{"formula": "adatom of fluorine on the Mo3Si(110) surface terminated by silicon atoms", "case": "1.5 F atoms per nm², energetically preferred site", "xc": "rev-vdW-DF2", "vibrational frequency of F in the fixed host (lowest of three modes) [cm⁻¹]": 89, "vibrational frequency of F in the fixed host (middle of three modes) [cm⁻¹]": 120, "vibrational frequency of F in the fixed host (highest of three modes) [cm⁻¹]": 584}
{"formula": "gas-phase dissociative electron attachment e⁻ + SiH(NMe2)3 → SiH(NMe2)2 + NMe2⁻", "xc": "B2GP-PLYP-D3(BJ)//ωB97X-D3(BJ)", "remark": "not checked against measurements", "thermochemical threshold energy at 0 K [eV]": 3.65}
{"formula": "pristine (110) facet of Mo", "case": "ordered monolayer of the carboxylic acid C11H5F17O2 (R-COOH → RCOO* + ½ H2, R = 1H,1H,2H,2H-perfluorodecyl), molecular coverage 2.38 nm⁻², 1 per periodic cell", "xc": "r²SCAN+rVV10 on rev-vdW-DF2 geometries", "remark": "this kind of calculation missed its lab check; such changes were mostly too negative; a carboxylate has bent over, and binds through its carbon too", "change in work function on coating [eV]": 0.48}
{"formula": "SiCl3 adsorbed on the silicon-terminated (112) face of tetragonal MoSi2 already covered with 7.3 nitrogen atoms per square nanometer", "case": "surface cell area 1.24 nm²", "xc": "rev-vdW-DF2", "remark": "this method missed its lab check on clean surfaces; the surface itself rearranges; the layer rearranges into a lower form than its reference; may include a further rebuilding of the surface", "formation energy (against HCl(g), SiH4(g) and H2(g)) [eV]": -3.10}
{"formula": "cubic ZrN", "sg": "Fm-3m", "case": "interstitial hydrogen, P_H2 = 1 bar, solid solution only, compounds not considered", "xc": "PBEsol on rescaled r²SCAN geometries", "remark": "not checked against measurements", "log10 of the solubility in H atoms per host atom (100 °C)": -22.6, "log10 of the solubility in H atoms per host atom (400 °C)": -14.2, "log10 of the solubility in H atoms per host atom (800 °C)": -10.3}
{"formula": "ZrCp(NMe2)3 adsorbed on hydroxylated α-Al2O3(0001), with 15.3 bridging OH per nm²", "case": "molecularly adsorbed at 0.73 per nm²", "xc": "HSE06-D3//r²SCAN+rVV10", "remark": "not checked against measurements", "adsorption energy (negative if bound) [eV]": -1.27}
{"formula": "hexagonal Ru (6-1-50)", "sg": "P6_3/mmc", "case": "miscut from (10-10), no reconstruction, short first interlayer spacing on the terrace, lowest-energy step-edge termination (PBEsol), minimum coordination number 7 at Ru", "xc": "RPBE on rescaled PBEsol geometries", "remark": "not checked against measurements", "surface energy [J/m²]": 2.90}
{"formula": "O interstitial in a stack of monoclinic HfO2(001) between two TaN(001) electrodes", "case": "embedded 3.4 Å in the electrode at interface 1, 7.5×10¹³ cm⁻²", "xc": "r2SCAN", "remark": "one site in one model", "length of the O atom's shortest bond, to Ta [Å]": 2.02}
{"formula": "Gd-doped wurtzite AlN with Gd on 16.7% of cation sites", "case": "stress-free, Al40Gd8N48 SQS supercell, one configuration", "xc": "r²SCAN+rVV10", "mean Born effective charge of Al (perpendicular to c) [e]": 2.59, "mean Born effective charge of Al (along c) [e]": 2.71, "mean Born effective charge of Gd (perpendicular to c) [e]": 3.22, "mean Born effective charge of Gd (along c) [e]": 3.42, "mean Born effective charge of N (perpendicular to c) [e]": -2.70, "mean Born effective charge of N (along c) [e]": -2.83}
{"formula": "KNbO3 with the perovskite structure", "case": "+2% biaxial strain in the (001) film plane, Amm2 symmetry, axes of the pseudocubic cell with a ≤ b", "xc": "PBEsol", "remark": "the same calculation in r2SCAN+rVV10 missed its lab check; the cell is polar, so this may be a frozen ferroelectric's response; r2SCAN+rVV10 missed a lab check of how strain shifts anatase's soft mode", "soft-mode frequency along a [cm-1]": 280, "soft-mode frequency along b [cm-1]": 280, "soft-mode frequency along c [cm-1]": 147, "soft-mode share of the ionic permittivity along a": 0.37, "soft-mode share of the ionic permittivity along b": 0.38, "soft-mode share of the ionic permittivity along c": 0.81}
{"formula": "gas-phase reaction GeCl2(PH3) → GeCl2 + PH3", "xc": "a collision-limit estimate on PBE0-D3(BJ)", "remark": "not checked against measurements", "log10 of an upper bound on the high-pressure rate constant in s⁻¹ (200 °C)": 11.5, "log10 of an upper bound on the high-pressure rate constant in s⁻¹ (300 °C)": 12.4, "log10 of an upper bound on the high-pressure rate constant in s⁻¹ (400 °C)": 13.1}
{"formula": "the aqueous cleavage of the Ge-H bond of GeH(GeH3)(OH)-H (a cluster model of germanium) by F⁻", "case": "3 further explicit waters, etchant at 1 mol/L, associative path", "xc": "ωB97M-V/SMD//B3LYP-D4", "remark": "this method missed its lab check; the change with temperature is unreliable; rough, as its top isn't a saddle; ωB97M-V's barriers for Ge and SiGe are far above those from measured etch rates", "Gibbs energy barrier at 80 °C (largest rise from the reactants or any minimum reached first) [kJ/mol]": 156.9, "log10 of the Eyring rate per bond in s⁻¹ (80 °C, 1 mol/L of etchant)": -10.3}
{"formula": "HF-assisted hydrolysis of the Si-Cl bond of SiH(SiH3)2-Cl (cluster model of halogen-etched Si) in water", "case": "3 extra explicit H2O, [etchant] = 1 M, associative pathway", "xc": "LC-ωPBE-D3(BJ)/SMD//B3LYP-D4", "remark": "this method missed its lab check", "Gibbs energy of the reactant complex relative to the separated reactants (25 °C) [kJ/mol]": 32.3, "Gibbs energy of the intermediate relative to the separated reactants (adduct, 25 °C) [kJ/mol]": 33.5, "Gibbs energy of the second transition state relative to the separated reactants (Si-Cl breaks and 3 H transfers, 25 °C) [kJ/mol]": 33.1, "Gibbs energy of the product complex relative to the separated reactants (25 °C) [kJ/mol]": 22.6}
{"formula": "aqueous half-reaction [Co(OH)3(H2O)3] + H⁺ + e⁻ ⇌ [Co(OH)2(H2O)4]", "xc": "ωB97M-V/SMD//B3LYP-D4 with no outer waters", "remark": "this method missed its lab check; the method's mean absolute error on like measurements is 0.49 V", "standard reduction potential vs SHE [V]": 1.54}
{"formula": "an O vacancy with added H and F near the interface of amorphous SiO2 on amorphous InGaZnO4 (model 2)", "case": "2.3 Å into the amorphous InGaZnO4 from interface 1", "xc": "HISS", "remark": "one site in one model; the defect moves or rebonds away from this site; an unsure charge correction; a lower structure may be missing; not checked against measurements", "binding energy (positive if bound) relative to a free H atom and a free F atom (charge +2 before and after) [eV]": 6.18, "binding energy (positive if bound) relative to a free H atom and a free F atom (Fermi level at the VBM of amorphous InGaZnO4) [eV]": 6.18, "binding energy (positive if bound) relative to a free H atom and a free F atom (Fermi level at mid-gap of amorphous InGaZnO4) [eV]": 6.18, "binding energy (positive if bound) relative to a free H atom and a free F atom (Fermi level at the CBM of amorphous InGaZnO4) [eV]": 6.18}
{"formula": "the reactant complex of the gas-phase silylation InCl3 + SiHCl3 → In(SiCl3)Cl2 + HCl", "case": "singlet", "xc": "ωB97X-D3(BJ)", "In-Cl distance (bond that the reaction breaks) [Å]": 2.31, "In-Cl Mayer bond order (bond that the reaction breaks)": 0.99, "H-Si distance (bond that the reaction breaks) [Å]": 1.46, "H-Si Mayer bond order (bond that the reaction breaks)": 0.93, "In-Si distance (bond that the reaction forms) [Å]": 3.65, "In-Si Mayer bond order (bond that the reaction forms)": 0.02}
{"formula": "CoCp2 adsorbed on Si0.5Ge0.5(100)-(2×1), with one H on each dimer atom", "case": "coverage 0.82 per nm², intact", "xc": "r²SCAN+rVV10", "remark": "not checked against measurements; the gap nearly closes, so it's sensitive to the cell and method; one random arrangement of the alloy", "adsorption energy (negative if bound) [eV]": -0.51}
{"formula": "amorphous phase of In-Ga-Zn-O with 3:1:2 cation stoichiometry", "case": "H on metal at an O vacancy holding two H (charge 0)", "xc": "HSE06 on r²SCAN geometries", "remark": "such values missed their lab check, which had only other elements; a learned potential made the glass; some sites include a lasting rearrangement of the glass", "size of the quadrupole coupling C_Q of ²H (mean over 10 sites) [MHz]": 0.061, "size of the quadrupole coupling C_Q of ²H (lowest of 10 sites) [MHz]": 0.038, "size of the quadrupole coupling C_Q of ²H (highest of 10 sites) [MHz]": 0.091, "scatter (1σ) of the size of the quadrupole coupling C_Q of ²H (over 10 sites) [MHz]": 0.015}
{"formula": "tetragonal Hf2Si", "sg": "I4/mcm", "case": "exchange of a host Hf atom with a neighboring Hf vacancy, jump distance 3.11 Å, fractional displacement (0.19, -0.19, -0.5)", "xc": "r²SCAN + a wind-force scattering model", "remark": "this method missed its lab check; its sign is often wrong in transition metals", "electron-wind coefficient K, the wind's effective charge times the resistivity (negative if pushed along the electron flow) (current along the jump) [μΩ cm]": 405, "electron-wind coefficient K, the wind's effective charge times the resistivity (negative if pushed along the electron flow) (current along c) [μΩ cm]": 143, "electron-wind coefficient K, the wind's effective charge times the resistivity (negative if pushed along the electron flow) (current across c) [μΩ cm]": 991}
{"formula": "gas-phase reaction YCp3(PMe3) → YCp3 + PMe3", "xc": "r²SCAN-D4//PBE0-D3(BJ)", "remark": "not checked against measurements", "bond dissociation enthalpy at 298 K [kJ/mol]": 87.9}
{"formula": "bare (100)-oriented germanium surface with asymmetric dimers in a primitive (2×2) pattern", "case": "C atom (bonded to 2 H, C and S) of intact adsorbed EtSH, coverage 0.78 × 10¹⁴ cm⁻²", "xc": "r²SCAN ΔSCF on r²SCAN+rVV10 geometries", "remark": "not checked against measurements", "initial-state part of the C 1s shift (relative to C bonded to 2 H, C and S in gaseous EtSH) [eV]": 1.24}
{"formula": "zinc blende AlN with La on 25% of the cation sites", "case": "stress-free, one quasi-random Al36La12N48 cell", "xc": "r²SCAN+rVV10", "remark": "not checked against measurements", "energy relative to the wurtzite phase [meV per formula unit]": 154.0}
{"formula": "mixed OH- and H-terminated Si(100)-(2×1), one of each on every dimer, OH all on one side of the dimer row", "case": "reaction O-H* + SiMe3(NMe2) → O-SiMe3* + HNMe2 (first ligand exchange), 1.18 nm² surface cell", "xc": "ωB97M-V//r²SCAN+rVV10", "remark": "r2SCAN+rVV10 missed its lab check on barriers", "activation barrier (from the adsorbed state) [eV]": 0.49, "transition-state energy (relative to the separated reactants) [eV]": -0.29, "reverse barrier (from the adsorbed products) [eV]": 1.03, "overall barrier (largest rise from any state to a later one, desorption included) [eV]": 0.49}
{"formula": "amorphous InGaZnO4", "case": "O atom (bonded to 1 In and 2 Ga; 3.27 Å from the defect) at an O vacancy holding one H (charge +1; as H on metal; the missing O was bonded to 3 In and 1 Zn; nearest metals Zn at 1.9 Å, In at 2.0 Å, In at 2.4 Å, In at 2.4 Å and Ga at 3.5 Å)", "xc": "r2SCAN", "remark": "such values missed their lab check; a learned potential made the glass", "quadrupole coupling C_Q of ¹⁷O [MHz]": 4.21, "field-gradient asymmetry η": 0.38}